Calculated properties

formula	system	functional	qTS(W) of the reacting atom (Bader) [e]	qTS(O) of the reacting atom (Bader) [e]
clean m-WO3(001)	etch step Br2(g) → Br (on 1 O) + Br (on 1 W) (Br2 breaking its Br-Br bond), 1.08 nm² slab cell	r2SCAN+rVV10	3.09	-0.87